DFT results

## Ca2SBr2 (R-3m, #166)
r2SCAN meta-GGA results
ΔEf: -2.36 eV/atom

## WScAs3 (Pbcm, #57)
r2SCAN+rVV10 results
ΔEf: -0.52 eV/atom

## InY4N5 (R-3m, #166)
r2SCAN meta-GGA results
ΔEf: -1.55 eV/atom

## Sc2Ni2O5 (Cmc2_1, #36)
r2SCAN+U results
ΔEf: -2.67 eV/atom

## ZnCo (P-6m2, #187)
r2SCAN meta-GGA results
ΔEf: 0.04 eV/atom

## CoPdZrO6 (P312)
r2SCAN meta-GGA results
ΔEf: -1.68 eV/atom

## MgBi2PbO8 (P2, #3)
r2SCAN meta-GGA results
ΔEf: -1.26 eV/atom

## SO (P2_12_12_1, #19)
r2SCAN+rVV10 results
ΔEf: -0.78 eV/atom

## Ga3YN4 (P6_3/mmc, #194)
r2SCAN meta-GGA results
ΔEf: -0.66 eV/atom

## V2ScNaO6 (Pmc2_1, #26)
r2SCAN meta-GGA results
ΔEf: -2.86 eV/atom

## CrVZr2As2 (Immm, #71)
r2SCAN meta-GGA results
ΔEf: -0.87 eV/atom

## B2O2S (P2_1/m, #11)
r2SCAN+rVV10 results
ΔEf: -1.84 eV/atom